bare WC(0001), ending in W, etch step NF3(g) → F (on 3 W) + NF2 (on 1 W) (NF3 breaking its N-F bond), simulation cell with a 0.88 nm² cross-section parallel to the surface
functional: r2SCAN+rVV10
F-N distance at the transition state (a bond that the reaction breaks): 1.62 Å
lower bound on the transition state's imaginary frequency: 347 cm-1